Computed values

TiPdNiGa (space group F-43m), on the lattice of TiPdNiAl; M06-SX; calculated bandgap energy: 0.00 eV